Formula, Symmetry, Theory, Distance to the next valence band [eV]
KNa₂O₄Ta, I4̄2m, DFT (r2SCAN), 0.00